Simulation summary

| formula | symmetry | method | remark | ΔHf [eV/atom] |
|---|---|---|---|---|
| monoclinic BeCd2Te3 | Cc, No. 9 | DFT (LDA) | doubtful: it includes the strain energy of another functional's geometry | -0.3 |
| monoclinic BiAlO3 | Cm, No. 8 | DFT-r2SCAN | - | -2.3 |